Computed values

compound & space group & system & theory & remark & result \\
\hline
CN on Se's site in free-standing monolayer 2H-MoSe2 & - & - & DFT-HSE06 & - & highest stable charge 1 e; lowest stable charge -1 e \\
substitutional Zn atom in the top layer of W(100) & - & - & rev-vdW-DF2 & a whole plane shifted sideways, so it may depend on the slab's size & height of Zn above the clean surface's top atoms 0.13 Å; displacement of Zn from the lattice site 0.28 Å; distance from Zn to the nearest W 2.75 Å; Bader charge of Zn -0.06 e; largest displacement of a host atom 0.26 Å \\
monoclinic HfO₂ & P2₁/c & Al-Si pair (Al(Hf)–Si(Hf)), charge -1, atom: Si with 4 O at 1.66 to 1.68 Å, part of the defect & PBEsol ΔSCF on r2SCAN geometries & such values missed their lab check; the frozen core may make Si's shifts 10 to 20% too large & core-level Si 2p binding-energy shift (relative to Si on Hf's site at charge 0) -0.56 eV \\
α-Ta₂C & P3̄m1 & - & r2SCAN + Boltzmann transport with electron-phonon scattering & this method missed its lab check & phonon-limited resistivity at 295 K (along a) 14.8 μΩ cm; phonon-limited resistivity at 295 K (along c) 11.7 μΩ cm; phonon-limited resistivity at 295 K (from the conductivity's mean over directions) 13.6 μΩ cm; electron mean free path at 295 K, as ρλ over the phonon-limited resistivity 16.1 nm \\